First-principles data

| formula | system | method | remark | result |
|---|---|---|---|---|
| reaction Ir(CH2CHCHCH2)(Cp)* → Ir(CH2CHCHCH2)* + (Cp)* on Ir(211) precovered with 7.7 CO per nm² | slab cell with a surface area of 1.82 nm² | optB88-vdW//rev-vdW-DF2 | the same calculation in rev-vdW-DF2 missed its lab check on clean surfaces' barriers; the barrier may be too high, as the path starts above the reactants' lowest state; DFT didn't follow the whole path | forward activation barrier from the adsorbed reactant 2.13 eV; TS energy vs. gas-phase reactant -0.82 eV |
| N2O* dissociation into N2* + O* on the Rh(111) surface at an acac coverage of 1.9 nm⁻² | 1.57 nm² cell, acac: acetylacetonate | optB88-vdW//rev-vdW-DF2 | the same calculation in rev-vdW-DF2 missed its lab check on clean surfaces' barriers | forward activation barrier from the adsorbed reactant 0.08 eV; reverse activation energy relative to the separately adsorbed products 2.61 eV; TS energy vs. gas-phase reactant -0.65 eV |